Calculations on an O atom (bonded to 2 Si at 1.73 to 1.77 Å and 1 Al at 1.81 Å; 3.3 Å from the defect's centre; 1.4 Å into the amorphous SiO2 from the interface) at an O vacancy with added H (charge +3; 0.6 Å into the amorphous Al2O3 from the interface) in a stack of amorphous SiO$_{2}$ capped with amorphous Al$_{2}$O$_{3}$ with r2SCAN ΔSCF on HSE06 geometries (remark: atoms' shifts narrowly missed their lab check; one small model of the interface; includes a wider rearrangement of the stack; atoms move off their sites; the passivant doesn't stay bonded at the defect) yield a change in the same atom's O 1s binding energy on introducing the defect of 3.79 eV. With HSE06 hybrid DFT, we obtain for the hydrogen-hydrogen pair (H$_{\mathrm{i}}$–H$_{\mathrm{i}}$) in zircon (ZrSiO$_{4}$) (charge +1, spin 1/2, about C1 symmetry, nucleus: H with 1 O at 0.99 Å, part of the defect, 2.91 Å from the atom with the most spin) (remark: this charge is never the stable one) an isotropic hyperfine constant a of the ¹H nucleus of 3.14 MHz, a ¹H dipolar hyperfine coupling T (A∥ = a$_{iso}$ + 2T) of 2.54 MHz, a site spin magnetisation (Voronoi-cell integration) of 0.003 electrons and a l = 0 projected spin population in the atom's PAW sphere of 0.001 electrons. Calculations on the copper-tin pair (Cu$_{\mathrm{Zn}}$–Sn$_{\mathrm{Zn}}$) in ZnO (zinc oxide) (charge +2, spin 1/2, about C1 symmetry, nucleus: Zn with 4 O at 1.93 to 2.06 Å, 3.32 Å from the atom with the most spin) with HSE06 hybrid DFT (remark: the isotropic part lacks core polarization) yield a ⁶⁷Zn principal hyperfine coupling constant (smallest in magnitude) of -1.09 MHz, an intermediate-magnitude principal value of the ⁶⁷Zn hyperfine tensor of -1.80 MHz and a ⁶⁷Zn HFC tensor eigenvalue of greatest magnitude of -2.19 MHz. With r2SCAN+rVV10, we obtain for a Hf atom (in C6H17HfN3; bonded to 3 N, and to 2 N of the surface) of reacted Hf(NMe2)4 (split into C6H17HfN3 (on N and Si), H (on N) and C2H6N (on Si)) on bare (10-10)-oriented β-Si$_{3}$N$_{4}$ surface (coverage 0.76 × 10¹⁴ cm⁻²) (remark: other products may be lower) a smallest bonded Hf–N distance of 1.99 Å, a maximum Hf–N bond length of 2.54 Å, a smallest r(Hf–N) to a substrate atom of 2.06 Å, a longest adsorbate–surface Hf–N bond of 2.41 Å and a height relative to the topmost heavy atom of the surface before adsorption of 1.8 Å. Calculations on the boron-bismuth pair (B$_{\mathrm{Ge}}$–Bi$_{\mathrm{Ge}}$) in Ge (germanium) (at the measured lattice, charge 0, atom: B with 3 Ge at 2.13 Å and 1 Bi at 2.41 Å, part of the defect) with r2SCAN meta-GGA yield a ground-state q$_{Bader}$(B) of -0.31 e. With r2SCAN ΔSCF on r2SCAN+rVV10 geometries, we obtain for a surface Cu atom (bonded to 8 Cu, and to N of the adsorbate; 0.1 Å above the adsorbate-free surface's top heavy atom; one of 2 alike) beside the adsorbed product of the step NH3 → NH2* + H* (NH3 dissociates at a bond to H) on adsorbate-free Cu (100) facet (coverage 0.99 × 10¹⁴ cm⁻²) (remark: the product may have lower forms) an E$_{B}$(Cu 2p3/2) (E$_{F}$ = 0, calibrated to one experimental line) of 932.37 eV, a ΔE$_{B}$(Cu 2p3/2) relative to the substrate line of -0.43 eV, an initial-state part of BE(Cu 2p3/2) − BE(substrate Cu 2p3/2) of -0.34 eV and a relaxation contribution to the Cu 2p3/2 chemical shift with respect to the substrate peak of -0.09 eV. Calculations on BaTiO$_{3}$ perovskite with 4 Ba→K and 4 Ti→Ta substitutions per 8 formula units (unstressed Cc phase, one quasi-random configuration, a ≤ b ≤ c in the pseudocubic frame) with DFT (PBEsol) (remark: the same calculation in r2SCAN+rVV10 missed its lab check; the cell is polar, so this may be a frozen ferroelectric's response) yield an a-axis soft-mode frequency of 74 1/cm, a frequency of the b-polarised soft phonon of 131 1/cm, a soft phonon frequency for polarization along c of 131 1/cm, a soft-mode fraction of the ionic dielectric tensor component ε$_{ion}$,aa of 0.15, a fractional soft-mode contribution to ε$_{ion}$ along b of 0.14 and a relative weight of the soft mode in the phonon part of the permittivity (E ∥ c) of 0.14. Calculations on a silicon-for-selenium substitution in ZnMgSe$_{2}$ (P-4m2, No. 115) (chemically ordered alloy) with r2SCAN+rVV10 with HSE06 band edges yield a zero-phonon energy for hole capture at a centre of charge -1 of 1.78 eV, a reorganisation energy λ for hole capture by a centre of charge -1 of 0.49 eV, a mean energy of the phonons coupled to hole capture by a centre of charge -1 of 26 meV, a Huang–Rhys factor S (lower bound, hole capture, q = -1) of 18.6, a classical hole capture barrier (q = -1) of 0.84 eV and a PL band width W(300 K) for hole capture by the -1 state of 0.39 eV. With LAK on r2SCAN geometries, we obtain for an O atom (bonded to 2 In and 1 Ga; 3.19 Å from the defect) at an O vacancy with one H 3.4 Å away (charge -1; as H on metal; the missing O was bonded to 2 In, 1 Ga and 1 Zn; the metals nearest to the vacant site are In at 1.5 Å, In at 1.8 Å, In at 2.6 Å, In at 2.8 Å and Ga at 3.4 Å) in amorphous 2:3:1 indium-gallium-zinc oxide (remark: such values missed their lab check; a learned potential made the glass; metals trap two of the electrons, and in HSE06 such forms are almost never as stable as charge +1) a ¹⁷O NMR quadrupolar coupling parameter C_Q of 5.51 MHz. Calculations on an In atom (bonded to 5 O at 2.12 to 2.25 Å) in amorphous 10:1:1 indium-gallium-zinc oxide (defect-free quenched configuration #5) with LAK on r2SCAN geometries (remark: such values missed their lab check, which had only other elements; a learned potential made the glass) yield a ¹¹⁵In nuclear quadrupole coupling constant (C_Q) of -138 MHz. With rev-vdW-DF2, we obtain for the reaction Ir(Cp)* → Ir(cyclo[CCHCHCHCH])* + H* on Ir(100) (remark: this method puts whole depositions too far uphill; an adsorbate's ring lies on the surface, and has nearly left its metal) a reaction energy at infinite separation of the adsorbed species of 0.17 eV. With rev-vdW-DF2, we obtain for the elementary step CH$_{3}$C(CH$_{3}$)CH$_{3}$* → CH$_{3}$C(CH$_{2}$)CH$_{3}$* + H* at the Hf/N-terminated (100) surface of HfN a breaking C-H bond distance at the TS of 1.79 Å, a TS imaginary mode frequency with a frozen slab (absolute value) of 697 1/cm, a net adsorbate charge at the transition state from Bader analysis of -0.69 e and a ZPE correction to E$_{a}$,fwd of -0.15 eV. With transition-state theory with Eckart tunneling on PW6B95-D3(BJ)//ωB97X-D3(BJ), we obtain for the gas-phase abstraction Nb((CH3)3CN)(N(CH3)2)3 + CH3 → Nb(CH3C(CH2)(CH3)N)(N(CH3)2)3 + CH4 (remark: not checked against measurements) a decadic logarithm of the reaction rate constant in cm³ per molecule per second at 100 °C in the high-pressure limit of -18.1, a decadic logarithm of the reaction rate constant in cm³ per molecule per second at 200 °C in the high-pressure limit of -17.2, a decadic logarithm of the reaction rate constant in cm³ per molecule per second at 300 °C in the high-pressure limit of -16.4 and a decadic logarithm of the reaction rate constant in cm³ per molecule per second at 400 °C in the high-pressure limit of -15.9. With r2SCAN+rVV10, we obtain for NH$_{2}$ adsorbed on the hydroxylated (110) surface of rutile SnO$_{2}$ carrying 4.7 terminal and 4.7 bridging OH per nm² (molecularly adsorbed at 0.78 per nm²) (remark: at best metastable, as a reacted form is lower in r2SCAN+rVV10) a surface deformation energy of 0.09 eV, an adsorbate contribution to the deformation energy of 0.00 eV, an interaction energy between the distorted adsorbate and distorted surface of -0.55 eV, a nonlocal dispersion contribution to the adsorption energy of -0.11 eV and a zero-point vibrational energy difference upon adsorption of 0.09 eV. With r2SCAN-D4/SMD//B3LYP-D4, we obtain for the conversion of NH$_{2}$OH and SiH$_{2}$(OH)(AsH$_{2}$) to SiH$_{2}$(OH)(ONH$_{2}$) and AsH$_{3}$ in an aqueous medium (1 mol dm⁻³ in pure water, undissociated forms, no explicit solvent) (remark: checked against only a few measurements) a reaction free energy at 25 °C of -67.8 kJ/mol. Calculations on the titanium-hydrogen pair (Ti$_{\mathrm{Hf}}$–H$_{\mathrm{i}}$) in ferroelectric orthorhombic hafnia (charge -3, spin 1, about C1 symmetry, nucleus: O with 3 Hf at 2.04 to 2.32 Å, 1 H at 2.15 Å and 1 Ti at 2.25 Å, 2.25 Å from the atom with the most spin) with r2SCAN on HSE06 geometries (remark: the electron may be partly the host's own; in a test radical the isotropic part was over 25% off the all-electron value) yield an isotropic hyperfine interaction with the oxygen-17 nucleus of 0.22 MHz and a ¹⁷O dipolar hyperfine coupling T (A∥ = a$_{iso}$ + 2T) of -0.54 MHz. Calculations on a potassium-for-carbon substitution in 4H-silicon carbide (4H, C(h) site, charge state +1, 2 unpaired electrons) with r2SCAN + T-matrix (remark: not checked against measurements; the defect's scattering is probably a little low; a charged defect's resonance can depend on the cell's size; leaves out scattering by the defect's spin or reorientation) yield a lowest resonant phonon-scattering frequency, sharp or broad, from the scattering phase shifts of 4.0 THz. With HSE06 on r2SCAN geometries, we obtain for an H atom (neighbours Zn at 1.70 Å (which has 3 O), Zn at 1.81 Å (3 O), In at 2.17 Å (5 O); nearest O at 2.57 and 2.86 Å) at an O vacancy holding one H (charge -1; as H on metal; the missing O was bonded to 2 In and 2 Zn; nearest metals Zn at 1.8 Å, Zn at 1.9 Å, In at 2.1 Å, In at 2.6 Å and Zn at 3.7 Å) in amorphous In-Ga-Zn oxide (In:Ga:Zn = 3:1:1) (remark: such values missed their lab check, which had only other elements; a learned potential made the glass; it may ionize in a larger cell; metals trap two of the electrons, and in HSE06 such forms are almost never as stable as charge +1) a nuclear quadrupole coupling constant C_Q of ²H of 0.048 MHz and an asymmetry parameter of the nuclear quadrupole interaction of 0.86. With HISS, we obtain for interstitial Ag near the interface of amorphous Al2O3 on amorphous InGaZn4O7 (0.1 Å into the amorphous InGaZn4O7 from interface 1, bonded to 4 O at charge +3, bonded to 4 O + 1 Zn at charge +1) (remark: one site in one model; includes a wider rearrangement of the stack; the defect moves or rebonds away from this site; not converged with the cell's size; its depth differs with its charge) a (+2/+1) charge transition level above the VBM of amorphous InGaZn$_{4}$O$_{7}$ of 1.37 eV. With detailed balance with unit sticking on r2SCAN+rVV10//rev-vdW-DF2, we obtain for adsorbed SiH$_{3}$N(CH$_{3}$)$_{2}$ on Co/Si-terminated CoSi$_{2}$(110) (remark: the same calculation in rev-vdW-DF2 missed its lab check on binding energies; an adsorbed state has a lower form, perhaps behind a barrier) a log10 of the desorption rate constant in s⁻¹ at 200 °C of 7.3, a log10 of the desorption rate constant in s⁻¹ at 300 °C of 9.1 and a log10 of the desorption rate constant in s⁻¹ at 400 °C of 10.3. With rev-vdW-DF2, we obtain for the band of the antisymmetric C-H stretch of CH3 bonded to N (the higher in wavenumber of 2 such; 5 modes per cell) at the reacting site before the step O-Mo(NMe2)3* → O-MoH(NMe2)2* + MeN=CH2 (earlier: Mo(NMe2)4 binds at O-H and loses NMe2 as HNMe2) on α-cristobalite SiO2(101) with 4.9 single silanols per nm² (1.6 nm² cell) (remark: not checked against measurements) an IR intensity per cell from the dynamic dipole normal to the surface of 3.9 km/mol. Calculations on the ligand transfer F* + BCl3 → Cl* + BFCl2, which hands Cl to a top Al atom (originally bonded to 5 F) on α-AlF$_{3}$(01-12) at its fivefold-coordinated site (cell area 1.92 nm²) with rev-vdW-DF2//r2SCAN+rVV10 (remark: not checked against measurements; the ligand ends on another atom) yield an energy of the separated products relative to the most strongly bound state found of 0.94 eV. Calculations on a strontium-for-zirconium substitution in HfZrO$_{4}$ (HZO) (P2$_{1}$, No. 4) (chemically ordered alloy) with DD-RSH-CAM (remark: a further charge may be stable) yield a maximum stable charge state of 0.00 e and a minimum stable charge state of -2 e. Calculations on substitutional Mg on a Ti site at the C54 TiSi$_{2}$(001)/Si-terminated 3C-SiC(111) coincidence interface (one solute in every 0.59 nm², 3:7 surface cells coincident, 10.7° twist, SiC lattice strained by 1.6% and 1%, axes ordered from a (shortest) to c (longest)) with DFT (PBEsol) (remark: not checked against measurements; an idealized interface, with no sites tried inside the SiC) yield a ΔE$_{seg}$ for the lowest-energy segregation site, bulk TiSi$_{2}$ substitutional reference (negative = attractive) of -1.20 eV. With r2SCAN+rVV10, we obtain for the reaction Ga(Me2amd)3* → Ga vacancy + Ga(Me2amd)3(g) (Me2amd = N,N'-dimethylacetamidinate) at a top Ga atom (originally bonded to 5 F) on GaF$_{3}$(01-12) at its fivefold site (cell area 2.01 nm²) (remark: not checked against measurements; a state may be metastable) an etch product desorption energy of 4.57 eV. With r2SCAN meta-GGA, we obtain for a carbon-for-oxygen substitution in hexagonal lanthana (P-3m1, No. 164) (N↑ − N↓ equivalent to 0 μB at q = +4 and 1 μB at q = +3, higher-lying local minimum at q = +3) (remark: it has rearranged away from the named sites; one charge is never the lowest (negative U); the host also self-traps holes; such barriers missed their lab check, and real ones can be far lower) a classical activation energy for hole capture at charge +3, from the CC diagram of 0.30 eV and a Marcus barrier for hole capture in charge state +3 of 0.41 eV. With DFT (PBEsol), we obtain for the oxygen-vacancy pair (O$_{\mathrm{N}}$–v$_{\mathrm{N}}$) in cubic boron nitride (minimum-energy geometry along the jump path) (remark: the pair may not be bound; a rival form or path lies close; not checked against measurements) a min eig(P$_{ij}$), elastic dipole tensor, q = +2, E$_{F}$ − E$_{VBM}$ = 0 (positive for expansion) of -0.7 eV, a P$_{2}$ (principal elastic dipole components ordered P$_{1}$ ≤ P$_{2}$ ≤ P$_{3}$, positive = expansive), q = +2, E$_{F}$ = E$_{VBM}$ of -0.2 eV and a maximum eigenvalue of the elastic dipole tensor P$_{ij}$ for q = +2 and E$_{F}$ = E$_{VBM}$ (positive = expansive) of 0.7 eV. Calculations on the aqueous oxidation of the Si-Si bond of SiH(NH2)2-SiH3 (a cluster model of silicon-rich nitride) by H2O2 (3 additional explicit water molecules, 1 M etchant, stepwise oxidation, alternative to the lowest pathway found) with ωB97M-V/SMD//B3LYP-D4 (remark: this method missed its lab check) yield a Δ‡G at 25 °C (greatest increase from the reactants or any preceding local minimum) of 70.9 kJ/mol. Calculations on an O atom (bonded to 2 Ga and 1 Zn; 3.08 Å from the defect) at interstitial H (charge -1; as H on metal; nearest metals Zn at 1.7 Å, Ga at 1.7 Å, Zn at 2.6 Å, Ga at 3.2 Å and In at 3.3 Å) in amorphous 1:1:2 indium-gallium-zinc oxide with HSE06 on r2SCAN geometries (remark: such values missed their lab check; a learned potential made the glass; usually not the lowest form at this charge; includes a lasting rearrangement of the glass) yield a ¹⁷O NMR quadrupolar coupling parameter C_Q of 5.71 MHz. With r2SCAN on HSE06 geometries, we obtain for Ta on Si's site in zinc-blende SiGe (F-43m) (an ordered alloy, charge 0, spin 1/2, about D2d symmetry, nucleus: Ge with 4 Si at 2.39 to 2.40 Å, 6.07 Å from the atom with the most spin, mean of 8 alike) a site spin magnetisation (Voronoi-cell integration) of 0.002 electrons. With HISS + transition-state theory with r2SCAN prefactors, we obtain for interstitial oxygen in amorphous Ga$_{2}$O$_{3}$ (mean across sites) (remark: a learned potential made the glass; not checked against measurements; it may sooner change its charge at most sites; a lower hop is often missed) a log10 of the per-second rate at which the O–O bond moves to another pair of O by its lowest-barrier path, charge state 0, at 100 °C of -11.0, a log10 of the per-second rate at which the O–O bond moves to another pair of O by its lowest-barrier path, charge state 0, at 250 °C of -4.1 and a log10 of the per-second rate at which the O–O bond moves to another pair of O by its lowest-barrier path, charge state 0, at 400 °C of -0.2. Calculations on N on O's site next to Si on Hf's site in HfSiO4 (I41/amd) (charge 0, spin 1/2, about Cs symmetry, nucleus: N with 2 Si at 1.78 to 1.93 Å and 1 Hf at 2.41 Å, part of the defect and with the most spin) with r2SCAN on HSE06 geometries (remark: in a test radical the isotropic part was over 25% off the all-electron value) yield an a$_{iso}$(¹⁴N) of 58.9 MHz and a ¹⁴N dipolar HFCC A$_{dip}$ (A∥ = A$_{iso}$ + 2A_dip) of 40.4 MHz.